Simulation summary

We ran r2SCAN on a Ge–C defect pair (Ge_Si–C_Si) in β-Si3N4 (total magnetic moment 0 μB for q = 0 and 1 μB for q = -1, metastable configuration at q = 0) (remark: such values missed their lab check) and found that its ΔE_rel at q = 0, initial geometry q = -1 is 1.33 eV, its Huang-Rhys parameter for charge state 0, from the relaxed geometry of charge state -1 is 19, its ħω_eff, charge state q = 0, along the 0/-1 configuration coordinate is 64 meV, its ħω_eff, charge state q = -1, along the 0/-1 configuration coordinate is 41 meV and its emission linewidth at 0 K for hole capture by the -1 charge state is 0.46 eV.
We ran RPBE//rev-vdW-DF2 on the decomposition of surface-bound SiH2Br2 to surface-bound SiHBr2 and hydrogen adatom on W(110) (remark: not checked against measurements) and found that its ΔE of reaction with adsorbates at infinite separation is -0.41 eV.
When subsurface interstitial O under the Si-terminated IrSi(011) surface (axes b < a < c, the most weakly bound atom of an adsorbed layer of 10.2 O atoms/nm² (8 per cell), with the others left on the surface, most stable site up to 2.15 Å deep) is calculated with rev-vdW-DF2 (remark: the layer reconstructs the surface, and other reconstructions may be lower; a whole plane shifted sideways, so it may depend on the slab's size), the frequency ν of the softest of the three localized O modes with the host held fixed is 329 1/cm, the middle of the three vibrational frequencies of O (host atoms fixed) is 597 1/cm and the highest of three vibrational eigenfrequencies with only the O atom free to move is 736 1/cm.
We ran r²SCAN ΔSCF on r²SCAN+rVV10 geometries on a surface Cu atom (bonded to O and H, and to C of the adsorbate; 0.7 Å below the adsorbate-free surface's top heavy atom) beside reacted SiH2(NHtBu)2 (split into C8H21N2Si (on Cu and O) and OH (with O from the slab, with no bond to the surface)) on clean (111) surface of Cu2O (coverage = 0.81/nm2) (remark: its lab check passed, but had no case like this; another termination may be more stable; the surface is metastable, as it has a lower form; includes a rearrangement of the slab; other products may be lower; less sure for a transition metal in a compound) and found that its Cu 2p3/2 relative binding energy (substrate line set to zero) is 0.23 eV, its ΔBE_initial(Cu 2p3/2) vs. substrate peak is -0.23 eV and its final-state term of ΔE_B(Cu 2p3/2) relative to the substrate peak is 0.46 eV.
We ran HSE06 (relaxed in HSE06) on a-In-Zn-O (In:Zn = 5:1) containing an O_i defect (site where the 0 charge state forms a peroxide anion, each O coordinated to two In, at 2.12 and 2.19 Å for one O and 2.18 and 2.42 Å for the other) (remark: a learned potential made the glass; not checked against measurements, and a related check on crystals missed; one site in one model) and found that its effective correlation energy U is -1.16 eV.
When a Zr–Y defect pair (Zr_Al–Y_Al) in alpha-Al2O3 (R-3c) (charge 0, spin 1/2, about C3 symmetry, nucleus: O with 3 Al at 1.83 to 1.98 Å and 1 Zr at 2.05 Å, 2.05 Å from the atom with the most spin, mean of 3 alike) is calculated with HSE06 (remark: the sign means little, as η is near 1), the C_Q(¹⁷O) is 2.63 MHz and the EFG asymmetry parameter η is 0.91.
We ran RPBE on substitutional Si on the Ru site at the RuAl(110)/Ti(0001) coincidence interface (interfacial solute density of one atom per 1.26 nm², 10:18 surface cells in coincidence at 5.3°, titanium layer strained by -2.2% and -4.2%) (remark: the same calculation in r2SCAN missed its lab check; an idealized interface, with no sites tried inside the Ti; the conductor would break within itself first) and found that its Δ(2γ_int) per solute atom in the Rice-Wang model, solute on the RuAl fracture surface (negative = embrittling) is -1.29 eV.
When substitutional lanthanum on an palladium site in a-Pd80Si20 (averaged over sites) is calculated with r2SCAN (remark: a learned potential made the glass), the atoms-in-molecules (AIM) charge on La is 1.50 e, the atomic volume of La from Bader analysis is 18.1 Å^3, the La magnetic moment is 0 μ_B and the shortest interatomic distance from La is 2.77 Å.
We ran LC-ωPBE on a near-interface Ge dangling-bond defect backed by one Ge and two Si at SiO2 on relaxed Si0.5Ge0.5(001) (1.4 Å into the Si0.5Ge0.5 from interface 1, total charge 0, reaction: Ge• + H2 → Ge-H + H) (remark: one path at one site in one model; an end point may not be fully relaxed; the same calculation in HSE06 missed its lab check) and found that its E(separated products) − E(separated reactants) is 1.29 eV.
We ran HSE06-D3//r²SCAN+rVV10 on SiMe3Cl adsorbed on bare amorphous HfO2 (coverage 0.84 per nm², reacted: split into SiC3H9 (on O) and Cl (on Hf), 1 Si-Cl bond opened) (remark: not checked against measurements; one small patch, and a learned potential made the glass; other products may be lower) and found that its energy change on reactive adsorption of the gas-phase molecule (negative if exothermic) is -3.19 eV.
When an ordered monolayer of the phosphonic acid C12H24F3O3P (R-PO(OH)2 → RPO3H* + ½ H2, R = 12,12,12-trifluorododecyl) on clean rhodium (111) surface is calculated with BEEF-vdW on rev-vdW-DF2 geometries (remark: this kind of calculation missed its lab check), the most favourable monolayer density in terms of energy per molecule (of 3.22, 4.02 and 4.6) is 3.22 molecules/nm².
When gaseous Cr(CO)4(SMe2) (name: tetracarbonyl(dimethyl sulfide)chromium) is calculated with B2GP-PLYP-D3(BJ)//ωB97X-D3(BJ) (remark: not checked against measurements; the double hybrid and the other functionals disagree), the vertical ionisation energy (VIE) is 8.19 eV.
When GaN (P63mc) at a doping level of 2.7×10²¹ cm⁻³ (6.25% substitution of N by F) (periodic charge-neutral dopants, lattice of the undoped crystal from r2SCAN, site point group m, no spin-orbit coupling) is calculated with LAK on r²SCAN geometries (remark: not checked against measurements; another form is close in energy, and other methods may prefer it; one dopant per cell can't show mixed charge states), the number of free carriers each dopant contributes to the host bands is 0.00.
When B adatom on Ir(100) is calculated with rev-vdW-DF2 (remark: this method missed its lab check), the formation energy referenced to gas-phase BH3 and H2 is -2.45 eV.
When a Sb atom (in C8H23OSb2Si2; bonded to O and Sb, and to O of the surface) of the adsorbed product of the step O-Sb(OEt)2* + Sb(SiMe3)3 → O-Sb(OEt)(Sb(SiMe3)2)* + SiMe3(OEt) (earlier: Sb(OEt)3 binds at O-H and loses OEt as EtOH) on α-cristobalite SiO2 (101) with silanol number α_OH = 4.9 nm⁻² (single silanols) (coverage = 0.61/nm2) is calculated with HSE06 ΔSCF on r²SCAN+rVV10 geometries (remark: its lab check passed, but had no case like this; its calibration, in a metal, may not carry over; the product may have lower forms; less sure, as electrons probably drifted into a level that the hole pulls down), the Sb 3d5/2 BE (vs. E_vac of the adsorbate-free surface, one-point calibration to experiment) is 535.56 eV.
We ran binary-encounter-Bethe (BEB) theory on G0W0 levels//ωB97X-D3(BJ) on gaseous Zn(iPr)2 (name: diisopropylzinc) (remark: not checked against measurements) and found that its electron-impact total ionization cross section (TICS) at 70 eV is 21.3 Å², its electron-impact total ionization cross section (TICS) at 100 eV is 20.8 Å², its electron-impact total ionization cross section (TICS) at 200 eV is 16.9 Å², its electron-impact total ionization cross section (TICS) at 500 eV is 10.2 Å² and its electron-impact total ionization cross section (TICS) at 1000 eV is 6.34 Å².
When a S substitutional (S_C) in C (Fd-3m) (spin magnetic moments of 0 and 1 μB in charge states 0 and -1, respectively) is calculated with HISS + one-dimensional multiphonon theory with HSE06 coupling (remark: such values missed their lab check badly, and real capture can be far faster), the electron trapping cross-section at 300 K, direct multiphonon mechanism, trap charge 0 before capture is 4.4e-15 cm².
We ran r2SCAN on interstitial P (P_i) in Zn4SeS3 (P-43m) (alloy with an ordered atomic arrangement) (remark: the spin is unsure; a lower state may be missing) and found that its number of unpaired electrons in the +3 charge state is 0.0, its number of unpaired electrons in the +2 charge state is 1, its number of unpaired electrons in the 0 charge state is 1, its number of unpaired electrons in the -1 charge state is 0.0, its μ_P in the PAW sphere at defect charge state q = +2 is 0.24 μ_B and its μ_P in the PAW sphere at defect charge state q = 0 is 0.35 μ_B.
We ran r²SCAN+rVV10 on the reaction C2H5* → H* + C2H4(g) (β-hydride elimination; the group's β H atom goes to a surface Sb atom that is three or more bonds from its site) at two bonded surface atoms (In-C2H5 and bare Sb) on otherwise adsorbate-free InSb(110) surface (surface supercell of 1.80 nm²) and found that its ΔZPE of the activation barrier, relative to the path's initial state is -0.20 eV.
When Ni replacing Si (Ni_Si) in zinc blende SiGe (F-43m) (an ordered alloy, charge -2, spin 1, about C3v symmetry, nucleus: Si with 4 Ge at 2.38 to 2.41 Å, 4.02 Å from the atom with the most spin, mean of 3 alike) is calculated with HSE06 (remark: rough, as it's sensitive to the k-mesh; the isotropic part lacks core polarization), the ²⁹Si HFC A_xx (principal value of smallest magnitude) is 4.27 MHz, the ²⁹Si principal hyperfine coupling constant (intermediate in magnitude) is 4.38 MHz and the ²⁹Si HF tensor principal value A_ii (largest in magnitude) is 4.81 MHz.
We ran r²SCAN ΔSCF on r²SCAN+rVV10 geometries on a surface Si atom (bonded to 3 Si, and to Cl of the adsorbate; 0.5 Å below the adsorbate-free surface's top heavy atom) beside intact adsorbed MoO2Cl2 on bare Si(100) in the p(2×2) buckled-dimer reconstruction (coverage = 0.85/nm2) (remark: its lab check passed, but had no case like this; at best metastable, as a reacted form is lower) and found that its Si 2p3/2 BE (vs. E_vac of the adsorbate-free surface, one-point calibration to experiment) is 105.21 eV, its Si 2p3/2 relative binding energy (substrate line set to zero) is 0.97 eV, its ΔBE_initial(Si 2p3/2) vs. substrate peak is 0.97 eV and its final-state term of ΔE_B(Si 2p3/2) relative to the substrate peak is 0.00 eV.
When a-Ga-Zn-O (Ga:Zn = 1:2) containing an O_i defect (site adopting a peroxide structure at charge 0, where one O sits 1.94 and 1.94 Å from two Ga and the other 2.05 and 2.06 Å from two Zn) is calculated with HSE06 (remark: a learned potential made the glass; not checked against measurements, and a related check on crystals missed; a single hole may be bound too weakly; one site in one model; a lower form exists; includes a lasting rearrangement of the glass), the E_CBM - E(2-/-) is 1.79 eV and the E(2-/-) - E_VBM is 1.00 eV.
We ran PBE0-D3(BJ)/SMD//B3LYP-D4 on the NH3-mediated oxidation of the Si-H linkage of cluster Si(GeH3)3-H (SiGe model) by H2O2 in H2O (3 additional explicit water molecules, 1 M preassociated etchant, stepwise oxidation) (remark: this method missed its lab check) and found that its Gibbs free energy of association of the separated reactants into the reactant complex at 25 °C is 25.5 kJ mol⁻¹, its ΔG of TS1 for Si-O bond formation at 25 °C with respect to the separate reactants is 68.4 kJ mol⁻¹, its ΔG(INT) vs. separated reactants (adduct, 25 °C) is 54.7 kJ mol⁻¹, its ΔG‡ of TS2 for H transfer with O–H formation, Si–H cleavage and O–O cleavage at 25 °C, measured from the separated reactants is 103.9 kJ mol⁻¹ and its ΔG of the product complex vs. separated reactants (25 °C) is -381.1 kJ mol⁻¹.
When the reaction Zr(C2H5)Cp2Cl* → ZrCp2Cl* + C2H5* on Al-terminated D023-ZrAl3(110) is calculated with harmonic transition-state theory on rev-vdW-DF2 (remark: this method missed its lab check on barriers), the log₁₀ of the forward rate constant k_f (s⁻¹) at 200 °C is 9.2, the log₁₀ of the forward rate constant k_f (s⁻¹) at 300 °C is 9.8, the log₁₀ of the forward rate constant k_f (s⁻¹) at 400 °C is 10.1 and the log10 of the reverse reaction rate per site in s⁻¹ at unit coverages and 300 °C is 2.8.